[r2SCAN molecular dynamics] (100) surface of MgO, initially bare, where 2.8 O per nm² are each replaced by 2 F, recoil ejection of F from the surface, 17.41 eV F recoil perpendicular to and away from the surface, site 2.01 Å below the outermost atom, 4 F–Mg surface bonds, cell area 1.41 nm², 0 K, one run: kinetic energy of F along the surface normal at t = 4.09 fs = 16.38 eV, kinetic energy of F along the surface normal at t = 8.42 fs = 13.47 eV, kinetic energy of F along the surface normal at t = 12.45 fs = 10.22 eV, kinetic energy of F along the surface normal at t = 17.79 fs = 7.78 eV, kinetic energy of F along the surface normal at t = 24.25 fs = 6.43 eV, kinetic energy of F along the surface normal at t = 29.97 fs = 5.51 eV
[r2SCAN molecular dynamics] hydrogen-terminated silicon (110) surface (one H per topmost atom) after uptake of 4.8 HF per square nanometer, recoil ejection of F from the surface, outermost F atom with 1 F-Si bond to the surface, 8.576 eV recoil along the outward surface normal, 1.25 nm² cell, 0 K, single trajectory: kinetic energy of F along the surface normal at t = 6 fs = 6.77 eV, kinetic energy of F along the surface normal at t = 13.03 fs = 4.60 eV, kinetic energy of F along the surface normal at t = 20.03 fs = 3.25 eV, kinetic energy of F along the surface normal at t = 30.53 fs = 2.22 eV, kinetic energy of F along the surface normal at t = 41.03 fs = 1.74 eV, kinetic energy of F along the surface normal at t = 54.53 fs = 1.43 eV